DFT results

| crystal | space group | functional | ρ_calc [g cm⁻³] | energy above the lowest-energy combination of other phases [meV atom⁻¹] | E_coh [eV atom⁻¹] |
|---|---|---|---|---|---|
| potassium tetraselenoantimonate | R3c | r2SCAN+rVV10 | 3.67 | -30 | 3.07 |